Simulation summary

- Ag1 In4 Mn1 S8 (R3m): DFT (r2SCAN) In 5p PDOS per atom integrated over occupied states 1.5, S 3p PDOS per atom integrated over occupied states 4.7, DOS-weighted average of E − E<sub>F</sub> over occupied S 3p states -3.14 eV
- barium monoferrite (BaFe2S4) (I4/m): DFT (r2SCAN) V<sub>zz</sub>(Ba) 7.66 ×10²¹ V/m², η<sub>Q</sub>(Ba) 0.00, modulus of the barium nuclear quadrupole coupling e²Qq/h 43.7 MHz, highest ν<sub>NQR</sub>(Ba) 21.8 MHz, V<sub>zz</sub>(Fe) -2.46 ×10²¹ V/m², η<sub>Q</sub>(Fe) 0.00
- Mo2 O4 Zn1 (P-1): r²SCAN+U shortest Zn–O distance 1.93 Å, shortest Mo–O distance 1.94 Å
- In1 Rb1 Te3 Yb1 (Cmcm): r²SCAN+rVV10 ΔH<sub>f</sub> -1.17 eV per atom
- YIrCuSi2 (I-4m2): DFT (r2SCAN) average Bader volume per Y atom 14.6 Å^3, average Bader volume per Ir atom 23.4 Å^3, average Bader volume per Cu atom 13.0 Å^3, average Bader volume per Si atom 14.7 Å^3
- Ir1 Rh2 Y4 (R-3m): DFT (r2SCAN) shear modulus 36.3 GPa, Young's modulus E 96.3 GPa, lateral contraction ratio ν 0.33, volumetric mass density 7.93 g cm⁻³, inverse volume compressibility 93.4 GPa, universal anisotropy index A^U 1.3
- Ca1 Co5 P3 (Cmcm): DFT (r2SCAN) net spin moment 0.00 Bohr magnetons per atom
- Ca1 F6 Fe1 Sn1 (P4<sub>2</sub>nm): r²SCAN+U saturation magnetisation μ_0M_s 0.33 T
- Ca3 N1 (P6<sub>3</sub>/mcm): r²SCAN+rVV10 interband contribution to ε<sub>2</sub> at 3 eV 2.6, interband contribution to ε<sub>2</sub> at 5 eV 2.6
- C30H20Co2N6O8 (P-1): r²SCAN+rVV10 volume per atom 9.7 Å³/atom
- Ga1 Si1 Sr1 (P-6m2): DFT (r2SCAN) real part of the dielectric function at 633 nm 8.8, absorptive part ε<sub>2</sub> of the complex permittivity for 633 nm light 7.4
- Am1 Li7 O6 (R3): DFT (r2SCAN) average Bader volume per Li atom 3.0 Å^3, average Bader volume per Am atom 14.6 Å^3, average Bader volume per O atom 17.2 Å^3
- In1 Mg2 Pt1 (P6<sub>3</sub>/mmc): DFT (r2SCAN) electronic DOS at the Fermi energy 0.32 per eV per atom
- BaNiPdO4 (Imma): r²SCAN+U electron effective mass along the b axis 2.6 m₀, electron effective mass along the c axis 2.7 m₀, electron m* (∥ a) 5.5 m₀
- Ag5 Bi1 S6 (C2/m): DFT (r2SCAN) average Bader volume per Ag atom 18.0 Å^3, average Bader volume per Bi atom 21.2 Å^3, average Bader volume per S atom 22.1 Å^3
- SrPd2O4 (I41/a): DFT (r2SCAN) normalized volume derivative of the magnetic moment, (V/M)(dM/dV) 0.20, inverse volume compressibility 103 GPa